formula  symmetry  system  method  remark  result
cubic Y₂O₃  Ia-3  Ca_Y, Y site, CN = 6 (O), d_avg = 2.28 Å, M = 2 μB (q = +1), 1 μB (q = 0)  DD-r2SCAN  the same atoms are lower as another defect; the host also self-traps holes; such values missed their lab check  vertical photoionization energy (hole release from charge +1) 2.52 eV
zinc-blende CdTe  F-43m  Li on Cd's site  DD-RSH-CAM  spin-orbit coupling matters here, and is left out; a charge may not be stable; this method missed its lab check  transition level above valence band (+1/-1) 0.08 eV; transition level below conduction band (+1/-1) 1.88 eV
gas-phase ligand exchange between Ti(C₂H₅)₂F₂ and Zn(C₂H₅)₂ to form Ti(C₂H₅)₃F and Zn(C₂H₅)F  -  -  collision-limit rate theory on ωB97M-V//ωB97X-D3(BJ)  not checked against measurements; no saddle was found, and the real rate may be far lower  log10 of an upper bound on the reaction probability per collision (100 °C, high-pressure limit) -15.0; log10 of an upper bound on the reaction probability per collision (200 °C, high-pressure limit) -11.8; log10 of an upper bound on the reaction probability per collision (300 °C, high-pressure limit) -9.7; log10 of an upper bound on the reaction probability per collision (400 °C, high-pressure limit) -8.3
single Co adatom on α-cristobalite SiO2(101) with 4.9 NH2 per nm²  -  not reacted with the substrate  rev-vdW-DF2  the same calculation in r2SCAN+rVV10 missed its lab check; the surface is metastable, as it has a lower form  binding energy against the free atom (positive if bound) 1.84 eV
ZrSiO₄ in non-crystalline form  -  reaction Si-O + H2 → Si-H + H-O of one molecule with one Si-O bond, TS, representative 1.65 Å bond, attacked Si with 4 O neighbours, leaving O with 1 Si + 2 Zr neighbours at 98° and 139° to the bond  r2SCAN+rVV10  a learned potential made the glass; the attacked bond doesn't fully break  imaginary wavenumber with the rest of the glass held still 1040 cm-1; distance from the attacked Si to the leaving O 1.94 Å; distance from the attacked Si to the molecule's attacking H 1.63 Å; distance from the molecule's attacking H to the transferred H 1.02 Å; distance from the leaving O to the transferred H 1.21 Å
perovskite SrTiO₃/SrZrO₃ (110) superlattice  -  2/2 layers, relaxed at zero stress, Pc, referred to pseudocubic axes, a ≤ b  LDA  the same calculation in PBEsol on the r2SCAN+rVV10 structure missed its lab check  optical permittivity along a 5.30; optical permittivity along b 5.30; optical permittivity along c 5.03
InF₃(01-12) slab  -  reaction In* + 3 F* + CF3COOH(g) → In vacancy + InF2(CF3COO)(g) + HF(g) at a top In atom (originally bonded to 6 F), 1.17 nm² surface cell  ωB97M-V//r2SCAN+rVV10  r2SCAN+rVV10 missed its lab check on which materials etch  overall reaction energy per atom removed 4.37 eV
non-crystalline In-Ga oxide of metal composition In:Ga = 2:1  -  In atom (bonded to 6 O; 3.85 Å from the defect) at an O vacancy holding one H (charge +1; as H on metal; the missing O was bonded to 4 In; nearest metals In at 2.2 Å, In at 2.2 Å, In at 2.5 Å, In at 2.6 Å and Ga at 3.6 Å)  HSE06 on r2SCAN geometries  such values missed their lab check, which had only other elements; a learned potential made the glass  quadrupole coupling C_Q of ¹¹⁵In -100 MHz